r2SCAN gives Hf6IrIn2 (space group P-62m) an interband imaginary permittivity ε″ at 3 eV of 12 and an interband imaginary permittivity ε″ at 5 eV of 10.
r2SCAN gives Fe4Pd5Au (space group P4/mmm) an interband imaginary permittivity ε″ at 0.5 eV of 47, an interband imaginary permittivity ε″ at 0.75 eV of 29, an interband imaginary permittivity ε″ at 1 eV of 24, an interband imaginary permittivity ε″ at 1.25 eV of 24, an interband imaginary permittivity ε″ at 1.5 eV of 24 and an interband imaginary permittivity ε″ at 2 eV of 20.
r2SCAN predicts that Cs2Ti2O5 (space group C2/m) has a b-axis electron effective mass of 1.9 m_0 and an effective mass of electrons along the crystallographic a axis of 5.5 m_0.
r2SCAN+rVV10 shifted to the HSE06 gap gives SiS2 (space group P21/c) a direct absorption edge (α = 1 μm⁻¹) of 4.42 eV, a theoretical absorption edge offset above Eg of 0.30 eV, a direct absorption edge (α = 10 μm⁻¹) of 4.86 eV, a direct optical absorption coefficient α at λ = 589 nm of 0.00 per μm and a limiting efficiency of a 0.5-micrometre-thick solar cell based on the direct absorption spectrum of 0.0 %.
r2SCAN gives ZnMoN2 (space group P63/mmc) a B/G ratio of 2.28, a speed of sound (longitudinal) of 7.37 km s⁻¹, a transverse sound velocity of 3.88 km s⁻¹, a Debye sound velocity vD of 4.34 km s⁻¹, a Debye characteristic temperature of 604 K and a theoretical minimum κL of 1.8 W/(m K).
r2SCAN+rVV10 predicts that La3SbTe2 (space group Immm) has a G-modulus of 30.4 GPa, a Young modulus of 77.9 GPa, a Poisson's ratio ν of 0.28, a mass density of 6.44 g/cm³, a bulk modulus of elasticity of 59.2 GPa and an AU of 2.8.
r2SCAN+rVV10 predicts that KBeInI4 (space group P21/m) has a principal EFG component Vzz at the K site of -1.01 ×10²¹ V/m², an EFG asymmetry parameter η at the K site of 0.62, an absolute value of eQV_zz/h at the potassium nucleus of 1.47 MHz, a highest ν_NQR(K) of 0.782 MHz, a principal EFG component Vzz at the Be site of -0.054 ×10²¹ V/m² and an EFG asymmetry parameter η at the Be site of 0.30.
r2SCAN predicts that La5Ir4Sn10 (space group P4/mbm) has a number of electrons in occupied 5d states per La atom of 2.2, an occupied La 5d band center relative to the Fermi level of -2.32 eV, a number of electrons in occupied 4f states per La atom of 0.2, an occupied La 4f band center relative to the Fermi level of -1.51 eV, a number of electrons in occupied 5d states per Ir atom of 8.1 and an occupied Ir 5d band center relative to the Fermi level of -2.54 eV.
r2SCAN+rVV10 gives SrCePd2Sb2 (space group P-3m1) a saturation magnetisation μ_0M_s of 0.061 T and a spin polarization at EF of 58 %.
r2SCAN predicts that Y3IrCu2Al3 (space group P-62m) has a formation enthalpy of -0.63 eV per atom.
r2SCAN+rVV10 predicts that C7H4Cu2N6 (space group P212121) has a mean atomic volume of 10.6 Å³/atom.
r2SCAN predicts that TlPmMo2O8 (space group P4/nnc) (remark: 4f levels left out) has a distance to the convex hull of 0.0 meV per atom, a mass density of 5.92 g/cm³ and a formation enthalpy with spin-orbit coupling of -2.419 eV per atom.